| Formula | Case | Theory | Remark | Binding energy of the occupied level numbered 7 from the HOMO, degenerate sets counted once [eV] | Binding energy of the occupied level numbered 8 from the HOMO, degenerate sets counted once [eV] | Binding energy of the occupied level numbered 9 from the HOMO, degenerate sets counted once [eV] | Binding energy of the occupied level numbered 10 from the HOMO, degenerate sets counted once [eV] | Binding energy of the occupied level numbered 11 from the HOMO, degenerate sets counted once [eV] | Binding energy of the occupied level numbered 12 from the HOMO, degenerate sets counted once [eV] |
|---|---|---|---|---|---|---|---|---|---|
| gaseous TaCl4(dmp) | name: tetrachloro(3-dimethylaminopropyl)tantalum | G0W0@ωB97X-D3(BJ)//ωB97X-D3(BJ) | not checked against measurements | 12.3 | 12.7 | 12.9 | 13.1 | 13.4 | 13.7 |